ZrTaNb4N6 (P3m1), P = 5 GPa
functional: PBE
V/N: 10.8 Å^3/atom

ScTaO4 (P-4m2)
functional: revTPSS
remark: doubtful: it includes the strain energy of another functional's geometry
E_f: -3.03 eV atom⁻¹